First-principles data

CsRb3Au4 in R-3m by PET-OMat-S (machine-learned potential) -> average volume per atom 38.2 Å3/atom